Computed values

| formula | system | functional | remark | vertical excitation energy from the defect level to the CBM, initial charge state -1 [eV] |
|---|---|---|---|---|
| baddeleyite-type HfO2 | V_O–F_O complex, O sites with 4 Hf ligands, mean bond length 2.20 Å, and 3 Hf ligands, mean bond length 2.08 Å, net spin moment 1 μB when the charge is 0 and 0 μB when it is -1 | r²SCAN | such energies were too low in their lab check | 0.66 |